Simulation summary

[PBEsol + dilute-defect thermodynamics] ScSi (scandium silicide) [Cmcm, #63], Sc-rich by 0.2 at.% (remark: the same calculation in r2SCAN missed its lab check on diffusion in compounds): Ea,eff for V_Sc-mediated diffusion along [001] at 300 °C (formation + migration) = 6.23 eV, Ea,eff for V_Si-mediated diffusion along [001] at 300 °C (formation + migration) = 1.13 eV, effective activation energy for diffusion along c via the Sc antisite-vacancy pair at 300 °C (formation + migration) = 1.85 eV, effective Ea of diffusion by the divacancy mechanism at 300 °C, c direction, sum of formation and migration energies = 5.01 eV, Ea,eff for Sc_i-mediated diffusion along [001] at 300 °C (formation + migration) = 4.57 eV, Ea,eff for Si_i-mediated diffusion along [001] at 300 °C (formation + migration) = 6.21 eV
[RPBE + dilute-defect thermodynamics] Al-Sc compound Al3Sc [Pm-3m, #221], Sc-rich by 0.2 at.% (remark: the same calculation in r2SCAN missed its lab check on diffusion in compounds; a lower path may exist): effective activation energy for Sc vacancy-mediated diffusion at 300 °C (formation + migration) = 5.46 eV, effective activation energy for divacancy-mediated diffusion at 300 °C (formation + migration) = 4.62 eV